r²SCAN+rVV10 run on WMoS4 (Amm2) finished: E_hull = 3 meV/atom, cohesive energy per atom = 5.40 eV per atom, theoretical density = 6.14 g/cm^3, formation enthalpy with spin-orbit coupling = -0.938 eV per atom
r²SCAN+U run on V2CrAlO6 (R3) finished: cell volume per atom = 9.6 Å^3/atom